DFT results

| Formula | Space group | System | Theory | Remark | Result |
|---|---|---|---|---|---|
| Si | - | substitutional B paired with substitutional Au, charge +1, spin 1/2, about C3v symmetry, nucleus: Si with 4 Si at 2.35 to 2.38 Å, 6.2 Å from the atom with the most spin, mean of 3 alike | r²SCAN on HSE06 geometries | sensitive to the k-mesh | spin density integrated over the atom's Voronoi cell 0.025 electrons |
| hafnium oxide HfO2 | Pca2_1, orthorhombic | O-site vacancy, charge +1, spin 1/2, on the O site with 3 Hf at a mean 2.10 Å, about C1 symmetry, nucleus: Hf with 6 O at 2.10 to 2.20 Å, with the most spin | hybrid DFT (HSE06) | the electron may be partly the host's own | spin density integrated over the atom's Voronoi cell 0.254 electrons; net s-electron spin within the atom's projector augmented-wave sphere 0.005 electrons; local p-channel spin population (PAW-sphere projection) 0.008 electrons; integrated d spin density inside the atomic PAW sphere 0.075 electrons |
| beta-Si3N4 | P6_3/m, hexagonal | C at an interstitial site, charge -1, spin 1/2, about Cs symmetry, nucleus: Si with 3 N at 1.72 to 1.74 Å and 1 C at 1.85 Å, 2.52 Å from the atom with the most spin, mean of 2 alike | PBEsol on HSE06 geometries | - | spin density integrated over the atom's Voronoi cell 0.033 electrons |
| α-quartz SiO2 | P3_221, trigonal | substitutional P on the Si site paired with substitutional B on the Si site, charge +1, spin 1/2, about C1 symmetry, nucleus: P with 4 O at 1.51 to 1.54 Å, part of the defect, 3.87 Å from the atom with the most spin | hybrid DFT (HSE06) | - | spin density integrated over the atom's Voronoi cell 0.000 electrons |
| 4H-SiC | - | H at an interstitial site paired with a Si-site vacancy, 4H polytype, charge 0, spin 3/2, on the hexagonal site of Si, about C3v symmetry, nucleus: Si with 4 C at 1.85 to 1.89 Å, 1.85 Å from the atom with the most spin, mean of 3 alike | PBEsol on HSE06 geometries | a state with opposed spins is lower; not HSE06's ground state | spin density integrated over the atom's Voronoi cell 0.014 electrons |